[PBEsol ΔSCF on r2SCAN+rVV10 geometries] hydroxylated monoclinic HfO2(-111), with 2.3 terminal OH and 2.3 bridging OH per nm², surface O atom (bonded to 3 Hf, and to Hf of the adsorbate; 1.3 Å below the adsorbate-free surface's top heavy atom) beside the adsorbed product of the step O-Hf(NEtMe)3* → O-Hf(NEtMe)(NMeCHMe)* + HNEtMe (earlier: Hf(NEtMe)4 binds at O-H and loses NEtMe as HNEtMe), coverage 0.76 per nm² (remark: its lab check passed, but had no case like this; the product may have lower forms): O 1s binding energy (referenced to the vacuum level of the adsorbate-free surface, calibrated to one measured line) = 535.59 eV, O 1s binding energy shift relative to the substrate peak = 0.24 eV
[RPBE ΔSCF on r2SCAN+rVV10 geometries] Ir(111) with one fcc-bound O atom per four top-layer Ir atoms (2×2 periodicity), O atom (bonded to O, and to Ir of the surface) of intact adsorbed O2, adsorbate coverage of 0.98 per nm²: Fermi-referenced O 1s XPS binding energy calibrated to a single measured peak = 530.72 eV
[r2SCAN ΔSCF on r2SCAN+rVV10 geometries] bare Cu(111), O atom (bonded to C, and to Cu of the surface) of intact adsorbed MeCHO, coverage 1.14 per nm²: Fermi-referenced O 1s XPS binding energy calibrated to a single measured peak = 531.79 eV
[RPBE ΔSCF on r2SCAN+rVV10 geometries] CoSi2(111) (bare, Si-Co-Si termination), O atom (bonded to C, and to Si of the surface) of intact adsorbed acetone, adsorbate coverage of 0.91 per nm² (remark: its lab check passed, but had no case like this; a bond of the surface opens): Fermi-referenced O 1s XPS binding energy calibrated to a single measured peak = 530.67 eV
[PBEsol ΔSCF on r2SCAN+rVV10 geometries] W(110) with half a monolayer of O adsorbed at three-fold hollows in a (2×1) pattern, surface O atom (bonded to 3 W; level with the surface's top heavy atom; one of 8 alike) (remark: its lab check passed, but had no case like this): Fermi-referenced O 1s XPS binding energy calibrated to a single measured peak = 530.75 eV
[PBEsol ΔSCF on r2SCAN geometries] amorphous HfO2 between TiN(001) electrodes with 5.2 more O per nm², O atom (bonded to 3 Hf at 2.13 to 2.18 Å and 1 La at 3.04 Å; bonded to the added La; 4.8 Å into the amorphous HfO2 from the electrode's outer plane) at La on Hf's site (2.9 Å into the amorphous HfO2 from the electrode's outer plane) in a stack (remark: atoms' shifts narrowly missed their lab check; one small model of the interface; the stack has a lower, rebuilt form; includes a wider rearrangement of the stack; atoms move off their sites; the oxide's binding energies are probably too high): XPS binding energy of O 1s with respect to the Fermi level, calibrated to a single experimental line = 530.33 eV
[RPBE ΔSCF on r2SCAN+rVV10 geometries] bare NiAl(110), O atom (bonded to C; O-C 1.15 Å; one of 2 alike) of intact adsorbed Co(CO)3(NO), coverage 1.08 per nm² (remark: its lab check passed, but had no case like this): Fermi-referenced O 1s XPS binding energy calibrated to a single measured peak = 532.39 eV
[r2SCAN ΔSCF on r2SCAN+rVV10 geometries] hydroxylated monoclinic ZrO2(-111), with 4.5 bridging OH per nm², surface O atom (bonded to 2 Zr, and to Si of the adsorbate; 0.3 Å below the adsorbate-free surface's top heavy atom) beside the adsorbed product of the step O-H* + SiMe3(NMe2) → O-SiMe3* + HNMe2, coverage 0.75 per nm² (remark: its lab check passed, but had no case like this; the product may have lower forms): O 1s binding energy (referenced to the vacuum level of the adsorbate-free surface, calibrated to one measured line) = 535.38 eV, O 1s binding energy shift relative to the substrate peak = 0.72 eV, ΔBE_initial(O 1s) vs. substrate peak = 0.13 eV, final-state relaxation term in BE(O 1s) − BE(substrate O 1s) = 0.59 eV
[PBEsol ΔSCF on r2SCAN+rVV10 geometries] a-Al2O3 (7.2 F/nm²), surface O atom (bonded to 3 Al; 3.7 Å below the adsorbate-free surface's top heavy atom) beside intact adsorbed AlMe3, adsorbate coverage of 0.90 per nm² (remark: its lab check passed, but had no case like this; one small patch, and a learned potential made the glass; the surface is metastable, as it has a lower form; partly dissociated, with a bond stretched by over 18%; at best metastable, as a reacted form is lower; a bond of the surface opens): O 1s binding energy (referenced to the vacuum level of the adsorbate-free surface, calibrated to one measured line) = 537.50 eV, O 1s binding energy shift relative to the substrate peak = -0.24 eV
[PBEsol ΔSCF on r2SCAN+rVV10 geometries] (0001) face of SiC (4H polytype) bearing one OH per uppermost Si atom, surface O atom (bonded to H and Si, and to Hf of the adsorbate; level with the adsorbate-free surface's top heavy atom; one of 2 alike) beside the adsorbed product of the step O-H* + HfCl4 → O-HfCl3* + HCl, adsorbate coverage of 1.02 per nm² (remark: its lab check passed, but had no case like this; an idealized termination; the product may have lower forms): O 1s binding energy (referenced to the vacuum level of the adsorbate-free surface, calibrated to one measured line) = 537.48 eV
[r2SCAN ΔSCF] TaN(001)/monoclinic HfO2(001)/TaN(001), O atom (bonded to 3 Hf at 2.11 to 2.53 Å and 1 Ta at 2.23 Å; 2.2 Å into the monoclinic HfO2(001) from the electrode's outer plane) in a stack (remark: atoms' shifts narrowly missed their lab check; one small model of the interface; the stack has a lower, rebuilt form; the oxide's binding energies are probably too high): XPS binding energy of O 1s with respect to the Fermi level, calibrated to a single experimental line = 531.97 eV
[r2SCAN ΔSCF on r2SCAN+rVV10 geometries] amorphous SiO2 surface at a coverage of 4.1 OH per nm², O atom (in a molecule with no bond to the surface; bonded to S; accepting an H bond from O; one of 2 alike) of intact adsorbed MeSO3H, adsorbate coverage of 0.69 per nm² (remark: its lab check passed, but had no case like this; one small patch, and a learned potential made the glass; the surface is metastable, as it has a lower form): O 1s binding energy (referenced to the vacuum level of the adsorbate-free surface, calibrated to one measured line) = 537.82 eV, O 1s binding energy shift relative to the substrate peak = -0.38 eV, ΔBE_initial(O 1s) vs. substrate peak = -0.43 eV, final-state relaxation term in BE(O 1s) − BE(substrate O 1s) = 0.05 eV
[r2SCAN ΔSCF on r2SCAN+rVV10 geometries] Si(100)-(2×1) with every dimer capped by one OH and one H, the OH groups aligned on one side of the row, surface O atom (bonded to H and Si, and to Mg of the adsorbate; donating an H bond to O; level with the adsorbate-free surface's top heavy atom) beside intact adsorbed MgCp2, adsorbate coverage of 0.85 per nm² (remark: its lab check passed, but had no case like this): O 1s binding energy (referenced to the vacuum level of the adsorbate-free surface, calibrated to one measured line) = 536.70 eV
[PBEsol ΔSCF on r2SCAN+rVV10 geometries] NH2/NH-terminated a-Si3N4 (4.3 NH2 nm⁻², 4.3 NH nm⁻²), O atom (bonded to Ru, and to N of the surface) of intact adsorbed RuO4, adsorbate coverage of 0.86 per nm² (remark: its lab check passed, but had no case like this; one small patch, and a learned potential made the glass; the surface is metastable, as it has a lower form; a bond of the surface opens; less sure, as electrons probably drifted into a level that the hole pulls down): O 1s binding energy (referenced to the vacuum level of the adsorbate-free surface, calibrated to one measured line) = 536.27 eV
[r2SCAN ΔSCF on r2SCAN+rVV10 geometries] amorphous InGaZnO4 surface at a coverage of 6.9 OH per nm², surface O atom (bonded to Ga, and to Si of the adsorbate; 0.1 Å above the adsorbate-free surface's top heavy atom) beside the adsorbed product of the step O-H* + SiH3(NiPr2) → O-SiH3* + HNiPr2, adsorbate coverage of 0.86 per nm² (remark: its lab check passed, but had no case like this; one small patch, and a learned potential made the glass; the surface is metastable, as it has a lower form; the product may have lower forms): O 1s binding energy (referenced to the vacuum level of the adsorbate-free surface, calibrated to one measured line) = 536.08 eV, O 1s binding energy shift relative to the substrate peak = 1.54 eV, ΔBE_initial(O 1s) vs. substrate peak = 0.25 eV, final-state relaxation term in BE(O 1s) − BE(substrate O 1s) = 1.29 eV
[RPBE ΔSCF on r2SCAN+rVV10 geometries] Mo(110) with half a monolayer of O adsorbed at three-fold hollows in a (2×1) pattern, O atom (bonded to 2 H, and to Mo of the surface) of intact adsorbed H2O, adsorbate coverage of 0.89 per nm²: Fermi-referenced O 1s XPS binding energy calibrated to a single measured peak = 533.84 eV